[GGA-PBEsol] HfNTi in Pmn21, orthorhombic, (100) surface plane, 7.8 Å film: surface energy = 2.70 J/m²
[PET-MAD-S 1.6 (machine-learned potential)] In2NAs in P3m1, (11-20) surface, 5.8 Å film: surface energy = 0.50 J/m²
[BLYP] Ni2AgSn in Fm-3m, (110) surface, 4.3 Å film (remark: doubtful: it includes the strain energy of another functional's geometry): surface energy = 0.42 J/m²
[GGA-PBE] HfPtSi2 in Pmc21, orthorhombic, (010) surface plane, 13.6 Å film: surface energy = 2.41 J/m²
[GGA-PBE] C54 Si2Ti, (100) surface plane, 7.2 Å film: surface energy = 2.08 J/m²
[GGA-PBE] ZrSiN2O in Cc, (010) surface, 5.7 Å film: surface energy = 1.44 J/m²
[GGA-PBEsol] CdGeN2 in P3m1, trigonal, (11-20) surface plane, 4.9 Å film: surface energy = 0.92 J/m²
[GGA-PBE] Na6SiTe in P-6m2, (11-20) surface, 10.6 Å film: surface energy = 0.22 J/m²
[r²SCAN] GePd6Si2 in P-62m, hexagonal, (10-10) surface plane, 22.7 Å film: surface energy = 1.49 J/m²
[GGA-PBEsol] zinc blende AlN, (110) surface plane, 15.5 Å film: surface energy = 2.43 J/m²
[GGA-PBEsol] LuP2Sc in P4/mmm, tetragonal, (110) surface plane, 8.2 Å film (remark: doubtful: it includes the strain energy of another functional's geometry): surface energy = 0.91 J/m²
[GGA-PBE] GeNi2 in P63/mmc, hexagonal, (11-20) surface plane, 7.9 Å film (remark: doubtful: it includes the strain energy of another functional's geometry): surface energy = 1.11 J/m²
[LAK] Na2PS3 in C2/m, (110) surface, 5.6 Å film (remark: doubtful: it includes the strain energy of another functional's geometry): surface energy = 0.24 J/m²
[GGA-PBEsol] cubic Ag2O in Pn-3m, (111) surface, 5.4 Å film: surface energy = 0.62 J/m²
[GGA-PBE] Ga2AlPAs2 in Imm2, (010) surface, 6.0 Å film: surface energy = 0.61 J/m²
[r²SCAN] h-Al2Ti, (010) surface plane, 18.1 Å film (remark: doubtful: it includes the strain energy of another functional's geometry): surface energy = 1.70 J/m²
[PET-OMat-S (machine-learned potential)] MnAl in P4/mmm, (110) surface, 3.9 Å film: surface energy = 1.79 J/m²
[PET-OMAD-S (machine-learned potential)] InGaN2 in I-42d, (110) surface, 6.8 Å film: surface energy = 1.60 J/m²
[GGA-PBE] B2 RuSc, (110) surface plane, 6.8 Å film: surface energy = 1.92 J/m²
[GGA-PBE] Cd2ZnSSe2 in Cm, (010) surface, 6.3 Å film: surface energy = 0.32 J/m²
[MACE-MPA-0 (machine-learned potential)] 1H-CaAlSi in P-6m2, (11-20) surface, 8.4 Å film: surface energy = 0.96 J/m²
[PET-OMAD-S+D3(BJ) (machine-learned potential)] AgCuS in Cmcm, orthorhombic, (100) surface plane, 7.8 Å film: surface energy = 0.73 J/m²
[PET-MAD-S 1.6+D3(BJ) (machine-learned potential)] Al2PSb in R3m, rhombohedral, (11-20) surface plane, 6.2 Å film: surface energy = 0.83 J/m²
[PET-OMat-S+D3(BJ) (machine-learned potential)] In2N5Sc3 in C2/m, monoclinic, (100) surface plane, 9.3 Å film: surface energy = 3.13 J/m²